Simulation summary

Formula  Space group  Case  Functional  Remark  Result
ordered Zr0.25Ti0.75Pd3  P-3m1  -  r2SCAN  -  electronic density of states near the Fermi level (within about 0.4 eV) 0.440 states/eV per atom; energy of mixing ΔE_mix (reference states: TiPd3 and ZrPd3, both in space group P63/mmc) 7.836 meV per atom
SrGaP (100) surface  Pnma  10.8 Å thin film  r2SCAN  doubtful  work function φ 3.67 eV